Calculated properties

PET-OMat-S (machine-learned potential) gives rhombohedral gallium aluminum nitride Ga5AlN6 (R3, no. 146) an enthalpy of formation of -0.7 eV/atom.

WC gives lonsdaleite-type elemental tin a near-Fermi-level density of states (DOS, window half-width ≈ 0.2 eV) of 0.068 states/eV per atom.

PBEsol predicts that rhombohedral gallium aluminum oxide GaAlO3 (R32, no. 155) ((0001) in-plane biaxial strain of +1.5%) has a static relative permittivity of 14.

PET-OMat-S (machine-learned potential) predicts that cubic tin silicide SnSi7 (P-43m, no. 215) (at the lattice parameters of Si7Ge) has a G_H of 49.69 GPa, a Hill-averaged Young's modulus of 127.8 GPa, an elastic stiffness constant C11 of 147.0 GPa, an elastic stiffness constant C12 of 75.26 GPa, an elastic stiffness constant C44 of 61.81 GPa and a ν (Hill average) of 0.285.

r2SCAN gives tetragonal strontium aluminum zirconium oxide SrAl2ZrO6 (I-42m, no. 121) a reciprocal of the direction-averaged inverse hole effective mass of 1.012 m_0.

SCAN gives K2ZrMoO6 (P4/mmm) (at 2 GPa) a near-Fermi-level density of states (DOS, window half-width ≈ 0.2 eV) of 0.106 states/eV per atom.

PBEsol gives monoclinic chromium tungsten molybdenum oxide CrWMoO9 (P2/m, no. 10) an enthalpy of formation of -1.8 eV/atom.

PBEsol predicts that tetragonal IrCoAl2 intermetallic (P4/mmm, no. 123) ([001] axis strained uniaxially by +2.4%) has a net magnetization of 0.0 Bohr magnetons per atom.